HSE06 on r2SCAN+rVV10 geometries run on rutile TiO2 with 2 Al for Ti and 1 O vacancy in 8 formula units, lowest arrangement found, (001) film at +1% biaxial strain, space group Cm (remark: not checked against measurements) finished: calculated band gap = 3.8 eV
HSE06 run on wurtzite GaN [P63mc], interstitial F, charge 0, spin 1/2, about Cs symmetry, nucleus: Ga with 4 N at 1.88 to 1.95 Å, 1.88 Å from the atom with the most spin (remark: this charge is never the stable one; the isotropic part lacks core polarization) finished: principal value of A(⁶⁹Ga) closest to zero = -102 MHz, gallium-69 hyperfine parameter along the principal axis of second-strongest coupling = -108 MHz, ⁶⁹Ga principal hyperfine coupling constant (largest in magnitude) = -109 MHz
r2SCAN run on bcc Mo symmetric tilt Σ9 (114)/[1-10] GB with In solute, solute swapped for a Mo atom 2.1 Å from the plane of the boundary, one per 0.84 nm² of boundary area (remark: this method missed its lab check) finished: impurity segregation energy with respect to the substitutional position in bulk Mo (negative = attractive) = -0.44 eV
LDA run on wz-AlN with O impurities on 6.25% of anion lattice sites, compensated by vacancies on 2.08% of cation lattice sites, +1% biaxially strained (0001) film, modeled with a cell of Al47N45O3 (remark: the same calculation in r2SCAN+rVV10 missed its lab check) finished: kt² = 10.5 %
r2SCAN-D4//ωB97X-D3(BJ) run on gas-phase dissociative electron attachment e⁻ + ZrCp(NH2)3 → ZrCp(NH2)2 + NH2⁻ (remark: not checked against measurements) finished: minimum energy thermochemically required for the reaction at 0 K = 3.32 eV
r2SCAN+rVV10 run on OH adsorbed on a bare NiAl(110) slab, molecular adsorbate, areal density 1.08 nm⁻² (remark: a lower site may have been missed) finished: length of the shortest adsorbate-to-surface O-Ni bond = 2.19 angstrom, length of the shortest adsorbate-to-surface O-Al bond = 1.94 angstrom, largest change in O–H bond distance upon adsorption = -0.007 angstrom
r2SCAN ΔSCF on r2SCAN+rVV10 geometries run on bare Rh(111), C atom (bonded to H, O and 2 C) of intact adsorbed AlMe2(OiPr), coverage 1.01 per nm² (remark: its lab check passed, but had no case like this; partly dissociated, with a bond stretched by over 18%; at best metastable, as a reacted form is lower) finished: C 1s core-level binding energy relative to EF (calibrated against one experimental peak) = 285.94 eV
HSE06 on r2SCAN geometries run on amorphous Ga-Zn-O with Ga:Zn = 2:1, Zn atom (neighbours O at 1.82 and 1.97 Å; nearest metal Ga at 2.58 Å; 1.52 Å from the defect) with the most spin in its sphere at an O vacancy (charge +1; the missing O was bonded to 1 Ga and 2 Zn; nearest metals Zn at 1.5 Å, Ga at 2.0 Å, Zn at 2.8 Å, Ga at 3.0 Å and Zn at 3.1 Å) (remark: a learned potential made the glass; this form is never the stable one in HSE06) finished: Ns↑ − Ns↓ in the atom's PAW sphere = 0.090 electrons, p spin population ρp inside the atom's PAW sphere = 0.073 electrons, nd↑ − nd↓ in the atom's PAW sphere = 0.016 electrons
HSE06 on r2SCAN geometries run on amorphous phase of In-Ga-Zn-O with 4:2:3 cation stoichiometry, O atom (bonded to 2 In and 1 Zn; to 3 In and 1 Zn without the defect; 2.54 Å from the defect) at an O vacancy holding one H (charge +1; as H on metal; the missing O was bonded to 1 In, 1 Ga and 2 Zn; nearest metals Ga at 1.7 Å, Zn at 2.1 Å, In at 2.5 Å, Zn at 2.8 Å and Zn at 3.5 Å) (remark: such values missed their lab check; a learned potential made the glass) finished: C_Q(¹⁷O) = 5.05 MHz
ωB97M-V//ωB97X-D3(BJ) run on gaseous Ta(NMe2), name: (dimethylamido)tantalum (remark: not checked against measurements; a ground state's spin is unsure) finished: adiabatic IP = 6.66 eV
r2SCAN+rVV10 run on antipolar orthorhombic (Pbca) Hf0.5Zr0.5O2 with Al on 6.25% of the cation sites and compensating vacancies on 1.56% of the O sites, clamped to the polar phase's (111) plane at +2% biaxial strain, in its own lowest orientation, one quasi-random Hf15Zr15Al2O63 cell finished: unit-cell volume per cation site = 33.69 Å3, mean in-plane stress (tensile positive) = 6.8 GPa
rev-vdW-DF2 run on PO* on Co(0001) finished: d(P_ads–Co_surf), shortest = 2.17 angstrom, O–P bond length in the adsorbate = 1.49 angstrom
r2SCAN ΔSCF on r2SCAN+rVV10 geometries run on adsorbate-free Ru(0001), C atom (bonded to H and 2 C, and to Ru of the surface; one of 4 alike) of intact adsorbed benzotriazole, surface concentration Γ = 0.99 nm⁻² (remark: not checked against measurements) finished: core-level C 1s binding-energy shift (relative to C bonded to H and 2 C in gaseous benzotriazole, 1.38 and 1.39 Å from its heavy neighbours, after adding the adsorbate-free surface's work function) = -1.45 eV, initial-state part of the C 1s shift (relative to C bonded to H and 2 C in gaseous benzotriazole, 1.38 and 1.39 Å from its heavy neighbours, after adding the adsorbate-free surface's work function) = 1.23 eV, final-state (screening) part of the C 1s shift (relative to C bonded to H and 2 C in gaseous benzotriazole, 1.38 and 1.39 Å from its heavy neighbours, after adding the adsorbate-free surface's work function) = -2.68 eV
r2SCAN run on a regular In-O bond near the interface of amorphous Al2O3 on amorphous InGaZnO4, 3.3 Å into the amorphous InGaZnO4 from interface 2, total charge 0, reaction: In-O + H2O → In-OH + H-O (remark: one path at one site in one model; may include a change elsewhere in the stack; the products have a lower arrangement; not checked against measurements) finished: energy of the transition state relative to the final state = 0.03 eV, energy change of the reaction (products minus reactants) = 0.53 eV
HSE06 on r2SCAN geometries run on amorphous In-Ga oxide (In:Ga = 1:1), Ga atom (bonded to 4 O; 3.69 Å from the defect) at an O vacancy (charge +2; the missing O was bonded to 4 In; nearest metals In at 2.1 Å, In at 2.2 Å, In at 2.5 Å, In at 2.7 Å and Ga at 3.7 Å) (remark: such values missed their lab check; a learned potential made the glass) finished: ⁷¹Ga quadrupolar coupling constant C_Q = 14.0 MHz
r2SCAN+rVV10 run on 180° wall between polar domains on the (10-10) plane of wurtzite ZnO, zigzag 180° wall with IDB* atomic structure, +2% biaxial strain ⊥ Ps (remark: not checked against measurements) finished: domain wall formation energy per unit area = 157.7 mJ/m², areal energy barrier for rigid domain-wall motion by one step = 172.2 mJ/m², electric field at which the barrier to whole-wall motion vanishes at 0 K = 13 MV/cm, domain-to-domain polarization change, ΔP = 152.5 μC cm⁻²